Task: estimate the r²SCAN+rVV10 result for a free-standing (001) film of 12 cation layers cut from polar orthorhombic (Pca21) HfO2 (polar axis c, with 2 H2O taken up on each face and 1 × (H⁺ taken off on the positive face and H⁺ added on the negative face) per 26 Å² cell) (remark: not checked against measurements).
Answer: polar displacement in the film's middle as a share of the bulk's (along the bulk's direction) 109 %, polar displacement of the cations relative to the anions in the film's middle (in-plane magnitude) 0.002 Å and polar displacement of the cations relative to the anions in the film's middle (toward the positive face) 0.312 Å

Task: estimate the PBEsol + Landauer transport result for interstitial C at the asymmetric 64° grain boundary (8 -9 1 12)/(3 2 -5 -18) in hcp Ru (site ranked 78 of 106 from the most stable by a learned potential, 0.8 solute atoms per nm²) (remark: the same calculation in r2SCAN missed its lab check on pure metals' clean boundaries; it moved off that site as it relaxed).
Answer: specific resistance added to the clean boundary's 0.057 fΩ m², specific resistance 0.748 fΩ m², mean electron reflection probability (incident from the (8 -9 1 12) grain) 55.3 %, mean electron reflection probability (incident from the (3 2 -5 -18) grain) 57.1 % and Landauer conductance per area 0.7514 ×10¹⁵ S/m²

Q: What does r²SCAN+rVV10 give for a P atom (bonded to 2 H and C) of gaseous (tert-butyl)phosphine (PH2(tBu)) (single molecule in vacuum)?
A: The bond length P-H is 1.42 Å and the bond length P-C is 1.88 Å.

Q: What does LC-ωPBE-D3(BJ)/SMD//B3LYP-D4 with no outer waters and a literature proton hydration energy give for [Ga(C6H5O7)(H2O)3] = [Ga(C6H5O7)(OH)(H2O)2]⁻ + H⁺ in aqueous solution (ligand, in any protonation state: citrate) (remark: the same calculation in ωB97M-V/SMD missed its lab check; the method's mean absolute error on like measurements is 4.1 log units)?
A: The pKa at 25 °C is 4.5.